Formula  Symmetry  System  Functional  γ_surf [J/m^2]
CaPb2O3  Pnma  (102) surface plane  r²SCAN  0.4
BaOsGa3  Pm-3m  (210) surface plane  r²SCAN  1.1